DFT results

When one hydrogen atom at an oxygen vacancy site in amorphous InGaZnO4 with a low density of 4.75 g/cm³ (average over sites) is calculated with r2SCAN (remark: a learned potential made the glass; not checked against measurements), the minimum one-step migration barrier of H from a metal cation to a lattice oxygen, giving OH, in the +1 charge state is 1.18 eV and the minimum one-step diffusion barrier for H hopping between metal neighbors in the +1 charge state is 1.54 eV.